First-principles data

crystal & space group & system & method & remark & result & lab value \\
\hline
ordered Cd$_{0.25}$Hg$_{0.75}$Te & Amm2 & substitutional gold impurity at the mercury site (Au$_\text{Hg}$) (site 1 of 2), site fraction 1/12 & r2SCAN+D3(BJ)-ATM+SOC & doubtful: it includes the strain energy of another functional's geometry & substitution energy 0.77 eV & - \\
D03 Fe$_{3}$Ge & - & substitutional platinum impurity at the germanium site (Pt$_\text{Ge}$), site fraction 1/8 & v2-sregTM & - & average DOS within approximately ±0.4 eV of the Fermi level 0.879 states/eV per atom; spin polarisation near the Fermi level -39.93 %; largest on-site spin moment 2.529 μB & - \\
NpPd$_{3}$ & P6$_{3}$/mmc & (0001) surface plane, 16.5 Å thin film & LDA & doubtful: it includes the strain energy of another functional's geometry & surface energy σ 1.70 J/m^2 & - \\
LN-type ZnSnO$_{3}$ & - & substitutional iridium impurity at the tin site (Ir$_\text{Sn}$), site fraction 1/8 & MS0 & doubtful & calculated largest energy gap near the Fermi level 0.531 eV & undoped ZnSnO3 (R3c): band gap = 3.4 eV \\
ordered Mg$_{0.2}$Cd$_{0.8}$S & I$\bar{4}$m2 & (100) surface plane, 4.1 Å thin film & HSE06 & - & IP 6.64 eV & - \\
WTiC$_{2}$ & Pmm2 & substitutional zirconium impurity at the titanium site (Zr$_\text{Ti}$), site fraction 1/8 & HSE06 & doubtful: the cell isn't fully relaxed & substitution energy 0.31 eV & - \\
delafossite RhPdO$_{2}$ & - & - & HISS & - & average DOS within approximately ±0.2 eV of the Fermi level 0.080 states/eV per atom & - \\
MgY$_{2}$F$_{8}$ & C2/m & (001) surface plane, 12.9 Å thin film & WC & doubtful: it includes the strain energy of another functional's geometry & surface energy σ 0.68 J/m^2 & - \\